Calculated properties

amorphous SiO2 after drying, with 1.4 free OH/nm² and exposed, strained Si centers, C atom (bonded to 2 H, O and C; one of 3 alike) of intact adsorbed (3-aminopropyl)triethoxysilane, coverage 0.69 × 10¹⁴ cm⁻²
functional: PBEsol ΔSCF on r2SCAN+rVV10 geometries
remark: not checked against measurements; one small patch, and a learned potential made the glass; the surface is metastable, as it has a lower form
core-level C 1s binding-energy shift (relative to C bonded to 2 H, O and C in gaseous APTES): 0.69 eV